First-principles data

Calculations on ScPd2Zn2 in C2/m with r²SCAN yield a calculated band gap of 0.00 eV.